Simulation summary

According to r2SCAN, orthorhombic Y3CrS6 [Pnnm, No. 58] has an energy above hull of 6 meV/atom, a cohesive energy of 5.42 eV/atom and a density of 4.23 g/cm³.